bixbyite In2O3 [Ia-3], vacancy of In, charge -2, spin 1/2, on the In site with 6 O at a mean 2.19 Å, about C1 symmetry, nucleus: In with 6 O at 2.09 to 2.28 Å, 4.91 Å from the atom with the most spin / DD-PBE0 on HSE06 geometries (remark: this charge is never the stable one; the isotropic part lacks core polarization) / isotropic ¹¹⁵In hyperfine coupling a: -20.4 MHz / axial ¹¹⁵In hyperfine coupling b (A∥ = a + 2b): 0.62 MHz
InGaZnO4 [P2/m], vacancy of In, Ga and Zn ordered in rows, charge -1, spin 1, on the In site with 6 O at a mean 2.19 Å, about C2h symmetry, nucleus: In with 6 O at 2.15 to 2.21 Å, 3.82 Å from the atom with the most spin, mean of 2 alike / r²SCAN on HSE06 geometries (remark: this charge is never the stable one; the isotropic part lacks core polarization) / isotropic ¹¹⁵In hyperfine coupling a: -0.79 MHz / axial ¹¹⁵In hyperfine coupling b (A∥ = a + 2b): 0.20 MHz
diamond cubic silicon [Fd-3m], In at a substitutional site neighboring the Fe interstitial, charge 0, spin 3/2, about C2v symmetry, nucleus: In with 4 Si at 2.51 to 2.62 Å and 1 Fe at 2.74 Å, part of the defect, 2.74 Å from the atom with the most spin / HSE06 (remark: the isotropic part lacks core polarization) / isotropic ¹¹⁵In hyperfine coupling a: -3.94 MHz / axial ¹¹⁵In hyperfine coupling b (A∥ = a + 2b): 13.7 MHz
zinc-blende InP [F-43m], vacancy of In, charge 0, spin 1/2, about Cs symmetry, nucleus: In with 3 P at 2.59 to 2.70 Å and 1 In at 3.09 Å, 3.65 Å from the atom with the most spin, mean of 2 alike / HSE06 (remark: a lower, rearranged state exists; the state is in doubt; the isotropic part lacks core polarization) / isotropic ¹¹⁵In hyperfine coupling a: 480 MHz / axial ¹¹⁵In hyperfine coupling b (A∥ = a + 2b): 20.4 MHz
wurtzite zinc oxide [P63mc], In replacing Zn neighboring a vacant Zn site, charge 0, spin 1/2, about C1 symmetry, nucleus: In with 4 O at 1.98 to 2.16 Å, part of the defect, 4.56 Å from the atom with the most spin / HSE06 (remark: the isotropic part lacks core polarization) / isotropic ¹¹⁵In hyperfine coupling a: -3.48 MHz / axial ¹¹⁵In hyperfine coupling b (A∥ = a + 2b): 0.14 MHz
4H-SiC [P63mc], In on Si's site, 4H polytype, charge 0, spin 1/2, on the hexagonal site of Si, about C1 symmetry, nucleus: In with 4 C at 2.10 to 2.18 Å, part of the defect, 2.18 Å from the atom with the most spin / r²SCAN on HSE06 geometries (remark: the isotropic part lacks core polarization) / isotropic ¹¹⁵In hyperfine coupling a: -214 MHz / axial ¹¹⁵In hyperfine coupling b (A∥ = a + 2b): 54.4 MHz